Calculated properties

| formula | space group | system | method | remark | net p spin on the atom (in its PAW sphere) [electrons] |
|---|---|---|---|---|---|
| wurtzite AlN | P63mc | Mg on Al's site next to Zn on Al's site, charge 0, spin 1, about Cs symmetry, nucleus: N with 2 Al at 1.88 Å, 1 Mg at 2.06 Å and 1 Zn at 2.06 Å, with the most spin | hybrid DFT (HSE06) | - | 0.440 |
| theta-aluminum(III) oxide | - | hafnium-magnesium pair (Hf_Al–Mg_Al), charge -1, spin 1/2, on the Al site with 6 O at a mean 1.93 Å and the Al site with 6 O at a mean 1.93 Å, about C1 symmetry, nucleus: O with 3 Al at 1.78 to 1.83 Å, 3.18 Å from the atom with the most spin | hybrid DFT (HSE06) | - | 0.040 |
| monoclinic hafnium(IV) oxide | P2₁/c | strontium-zirconium pair (Sr_Hf–Zr_Hf), charge -1, spin 1/2, about C1 symmetry, nucleus: O with 1 O at 2.09 Å and 4 Hf at 2.18 to 2.42 Å, 2.09 Å from the atom with the most spin | hybrid DFT (HSE06) | - | 0.345 |
| baddeleyite (zirconium(IV) oxide) | - | platinum atom occupying a zirconium lattice site, charge -3, spin 1/2, about C1 symmetry, nucleus: O with 2 Zr at 1.97 to 2.06 Å and 1 Pt at 2.21 Å, 2.21 Å from the atom with the most spin | hybrid DFT (HSE06) | this charge is never the stable one | 0.052 |